The etch step (*O)2SiF2 + H2O(g) + H2O(g) → (*O)SiF2(OH) + *OH + H2O(g) (H2O breaking the Si-O back bond, with a second H2O as the proton's relay) on geminal-silanol-terminated α-quartz SiO$_2$(0001) (9.7 OH nm⁻²) (cell area 1.44 nm²) was studied in transition-state theory on HSE06-D3(BJ)//r²SCAN+rVV10 with a ωB97M-V cluster correction (remark: r2SCAN+rVV10 missed its lab check on barriers), where its base-10 logarithm of the first-order rate constant in s⁻¹ for reaction of the adsorbed reactant at 25 °C equals -14.9, its base-10 logarithm of the first-order rate constant in s⁻¹ for reaction of the adsorbed reactant at 250 °C equals -4.4 and its base-10 logarithm of the first-order rate constant in s⁻¹ for reaction of the adsorbed reactant at 600 °C equals 1.1. Within r²SCAN + Landauer transport, Σ3 (112)[1$\bar{1}$0] symmetric tilt grain boundary of CsCl-structured RuAl with substitutional Ag on Al sites (boundary loaded with 1.15 solute atoms per nm²) (remark: this method missed its lab check on pure metals' clean boundaries; a lower, rearranged form isn't counted; may not be converged) is found to have a solute contribution to the specific grain boundary resistance of 0.085 fΩ m², a specific resistance of 0.741 fΩ m², a mean electron reflectance of 50.2 % and a Landauer–Büttiker conductance per unit area of 0.6776 ×10¹⁵ S/m². An arsenic-on-phosphorus substitution (As$_{P}$) in zinc-blende InP (charge state 0, 1×10²⁰ defects per cm³) was studied in r²SCAN + T-matrix and Boltzmann transport (remark: this method missed its lab check), where its lattice thermal conductivity at 300 K with defect scattering from the mass difference only equals 48.2 W/(m K) and its κ$_L$ (300 K, defect IFC perturbation only) equals 60.0 W/(m K). gaseous Mo(NtBu)Br2⁻ (quartet, anion of: dibromo(tert-butylimido)molybdenum) was studied in ωB97X-D3(BJ) (remark: a ground state's spin is unsure), where its net atomic charge of molybdenum in the Hirshfeld scheme equals 0.32 e, its q$_{Hirshfeld}$(NtBu) equals -0.45 e, its Hirshfeld atomic charge of each Br equals -0.44 e, its Hirshfeld atomic spin population of molybdenum equals 2.71, its spin population on the N-t-Bu fragment from Hirshfeld analysis equals 0.05 and its integrated spin density on each Br atom (Hirshfeld partitioning) equals 0.12. amorphous HfO$_2$, initial OH coverage 6.7 nm⁻², adsorbed HCl amount 5.0 nm⁻² (1.20 nm² supercell) was studied in r²SCAN+rVV10 (remark: a rebuilt layer, which a real surface needn't reach; one patch of a glass that a learned potential made), where its mean atoms-in-molecules (AIM) charge by Bader partitioning for added H with O coordination number 1 equals 0.62 e and its mean H-O bond length for added H bonded to 1 O equals 0.982 angstrom. Within B3LYP-D4/C-PCM, the fourth transition state in the aqueous cleavage of the Si-N bond of Si(NH2)2F-NHSiH3 (a cluster model of silicon nitride) by two HF (3 further explicit waters, etchant at 1 mol/L, its parts already together, associative path; at this point: 2 H transfers) is found to have a Si(central)–N(leaving) bond length of 1.955 angstrom and a magnitude of the unstable-mode frequency of 918 cm^-1. the gas-phase dissociation SiMe2(nPr)⁺ → SiMe2 + nPr⁺ (rearranged) was studied in ωB97M-V//ωB97X-D3(BJ) (remark: not checked against measurements), where its dissociation energy (T = 0 K) equals 3.64 eV. heavily doped Si (Fd-3m) with As substituting for 1.56% of the host atoms (7.7×10²⁰ cm⁻³) (periodic arrangement of neutral dopant atoms, cell size and shape as in the undoped r2SCAN bulk) was studied in r²SCAN (remark: not checked against measurements), where its calculated strain-induced band-gap shift (dopant lattice strain only) equals 0.000 eV. 1H-WS$_2$ monolayer, free-standing, with one top-side S point vacancy and one Nb atom was studied in HSE06+rVV10 on r²SCAN+rVV10 geometries (remark: the same calculation in r2SCAN+rVV10 missed its lab check), where its E$_{ads}$ at the most favorable site, referenced to the isolated atom, positive for binding equals 5.48 eV, its saddle-point energy for passing through, measured from the free-atom limit equals -0.52 eV, its energy relative to an adatom on the pristine sheet at its deepest site equals -3.38 eV and its energy relative to an adatom on the pristine sheet at the transition state for passing through equals 1.58 eV. Within r²SCAN, an O atom (bonded to 3 In and 1 Ga; to 2 In and 1 Ga without the defect; 2.58 Å from the defect) at an O vacancy holding one H (charge +1; as H on metal; the missing O was bonded to 2 Ga and 1 Zn; nearest metals Ga at 1.8 Å, Ga at 2.0 Å, Zn at 2.7 Å, Zn at 2.9 Å and Zn at 3.2 Å) in a-InGaZnO$_4$ obtained at a quenching rate of 3 K ps⁻¹ (remark: not checked against measurements; a learned potential made the glass; without the cell's charged background, about 0.2 eV higher per unit of positive charge; with the core hole its sign may differ) is found to have an initial-state oxygen 1s core-electron binding energy minus its mean value in the film without defects of 0.18 eV and an O 1s BE shift (initial state only, same atom, defective minus pristine) of 0.13 eV. Within ωB97M-V//ωB97X-D3(BJ), the gas-phase dissociative electron attachment e⁻ + BMe2(OtBu) → BMe2 + OtBu⁻ (remark: not checked against measurements) is found to have a thermochemical threshold at 0 K of 4.05 eV. Within r²SCAN+rVV10, RuO$_4$ adsorbed on the clean RuO$_2$(110) surface (coverage 0.85 × 10¹⁴ cm⁻², molecular state) (remark: this method missed its lab check; the slab's magnetism is unchecked; the slab's magnetism is probably much exaggerated) is found to have a ΔE$_{ads}$ (negative means binding) of -2.77 eV. Within ωB97X-D3(BJ), the transition state of the gas-phase reaction HfCpCl3 + cyclo[NHSiH2NHSiH2] → Hf(NHSiH2NHSiH2(cyclo[CHCHCHCHCH]))Cl3 (singlet path; second reactant: a molecular model of a silazane ring of two Si; surface modeled: silicon nitride) (remark: another of the model's groups binds in the highest saddle, which may lie too low) is found to have a length of the forming Si–C bond of 2.45 angstrom and a MBO of the forming Si–C bond of 0.30. Within r²SCAN with a full core hole, an O atom (neighbours In at 2.07 Å (which has 5 O), In at 2.12 Å (6 O), In at 2.23 Å (5 O), In at 2.28 Å (5 O); 2.43 Å from the defect) at an O vacancy (charge +2; the missing O was bonded to 3 In; nearest metals In at 2.1 Å, In at 2.4 Å, In at 2.5 Å, Ga at 3.1 Å and Zn at 3.5 Å) in amorphous In-Ga-Zn-O (In:Ga:Zn = 5:1:3) (broadening width 1 eV, energies corrected to reproduce the experimental peak in ZnO) (remark: such values missed their lab check; a learned potential made the glass) is found to have an O K-edge XANES onset energy at σ = 0.25 Mb of 531.52 eV, an intensity-weighted mean energy of the O K-edge absorption (528–548 eV) of 538.74 eV, an O K-edge XAS peak position (1st of 4 peaks) of 532.8 eV, an absorption peak position E$_{peak}$ at the O K edge (peak 2 of 4) of 535.3 eV, a hν at O K-edge XAS peak 3 of 4 of 537.5 eV and an O K-edge NEXAFS peak position (4th of 4) of 546.9 eV. an antiparallel WS$_2$-on-MoS$_2$ heterobilayer with AbA BaB stacking (site order bottom to top, uppercase = anion, coherently strained layers, symmetric double-gate doping, T$_{el}$ = 300 K, fixed ions) was studied in LDA (remark: not checked against measurements), where its fraction of free carriers localised on layer 1 from the bottom at a hole concentration of 3×10¹³ cm⁻² equals 0.46, its fraction of free carriers localised on layer 2 from the bottom at a hole concentration of 3×10¹³ cm⁻² equals 0.54, its fraction of free carriers localised on layer 1 from the bottom at a hole concentration of 1×10¹³ cm⁻² equals 0.45, its fraction of free carriers localised on layer 2 from the bottom at a hole concentration of 1×10¹³ cm⁻² equals 0.55, its fraction of free carriers localised on layer 1 from the bottom at a hole concentration of 0.3×10¹³ cm⁻² equals 0.45 and its fraction of free carriers localised on layer 2 from the bottom at a hole concentration of 0.3×10¹³ cm⁻² equals 0.55. Argon at an interstitial site (Ar$_{i}$) in alpha-Al$_2$O$_3$ (space group #167) (using elemental reference phases for the atomic chemical potentials) was studied in r²SCAN with HSE06 band edges (remark: a lower state may be missing; not checked against measurements), where its defect formation energy E^f for a mid-gap Fermi level equals 12.70 eV and its ground-state defect charge for E$_F$ − E$_V$ = E$_g$/2 equals 0.00 e.